Computed values

We ran PBE0 on the calcium-calcium pair (Ca_Hf–Ca_Hf) in baddeleyite-type HfO2 and found that its binding energy of the complex ((Ca_Hf-Ca_Hf)^4- formed from Ca_Hf^2- + Ca_Hf^2-, > 0 is attractive) is -0.77 eV.